Computed values

DFT (PBEsol) run on Mn-Fe-Ni compound MnFeNi6 [P4/mmm], ε_biax = -1% in the (001) plane finished: volume = 10.6 Å³/atom
DFT (PBE) run on AuSn8Sb [C222] finished: density of states N(E) averaged over approximately EF ± 0.2 eV = 0.548 states/eV per atom
rigid-ion Morse (force field) run on barium zirconium tin oxide Ba3Zr2SnO9 [P4/mmm] finished: B0 = 172 GPa
DFT (PBE) run on magnesium mercury zinc telluride MgHgZnTe3 [P3m1], ε_biax = -3% in the (0001) plane finished: calculated lowest direct bandgap = 0.355 eV
WC run on nickel silicide NiSi [Pmmn] finished: density of states N(E) averaged over approximately EF ± 0.2 eV = 0.276 states/eV per atom, mean carrier speed at the Fermi energy = 5.832 10⁵ m/s
DFT (PBEsol) run on Bi1 Ge2 Sb1 Te5 [Cm] finished: volume = 30.5 Å³/atom
DFT (r2SCAN) run on Cd2 In1 O2 Sb1 [I4/mmm] (remark: doubtful: it includes the strain energy of another functional's geometry) finished: E_f = -0.73 eV atom⁻¹
DFT (PBEsol) run on thallium chloride TlCl [Cmcm] finished: G_Hill = 6.87 GPa, aggregate Young's modulus Y (VRH) = 18.58 GPa, total energy with respect to the CsCl structure type = -4.56 meV per atom, ν_VRH = 0.353, longitudinal wave velocity of the polycrystalline aggregate = 2.099 km/s [lab value: TlCl (CsCl type, Pm-3m): shear modulus = 9.43 GPa (298 K, Hill average from single-crystal constants, ultrasonic pulse), longitudinal speed of sound = 2.271 km/s (298 K, Hill average from single-crystal constants, ultrasonic pulse); TlCl (Pm-3m): Young's modulus = 25 GPa, Poisson's ratio = 0.33]
PET-MAD-S 1.6 (machine-learned potential) run on O3-NaCoO2 [R-3m], under uniaxial strain of -4.5% in the [0001] direction, other dimensions fixed finished: elastic strain energy = 14.89 meV per atom, axial stress under uniaxial loading (tensile positive) = -11.85 GPa
DFT (r2SCAN) run on magnesium scandium yttrium oxide MgScYO4 [Aem2], under 12 GPa pressure (remark: doubtful) finished: harmonic average of the effective mass of holes over crystal directions = 2.206 mₑ
DFT (r2SCAN) run on KLiNb2O6 [R3] (remark: doubtful) finished: effective mass of electrons = 2.22 mₑ
SevenNet-l3i5 (machine-learned potential) run on beryllium carbide Be2C [Fm-3m], (110)-plane biaxial strain: +2.4%, cell clamped out of plane finished: elastic strain energy = 15.02 meV per atom, average in-plane stress (tensile positive) = 13.90 GPa
MACE-MPA-0 (machine-learned potential) run on Ba1 Hf1 O6 Sn1 Sr1 [Pmmm] finished: volume = 14.4 Å³/atom
PET-OMAD-S+D3(BJ) (machine-learned potential) run on silver bismuth oxide AgBiO2 [Pmc2_1], ε_biax = +1% in the (001) plane (remark: doubtful: it relaxed to a cell whose proportions differ from the given one's by over 8%) finished: elastic strain energy = 0.953 meV per atom, average in-plane stress (tensile positive) = 1.021 GPa
SCAN run on delta-TaN [Fm-3m] (remark: doubtful: it includes the strain energy of another functional's geometry) finished: energy relative to wurtzite = -26.92 meV per atom
EAM (force field) run on Co2PdNi2 [R-3m] finished: volume = 12.0 Å³/atom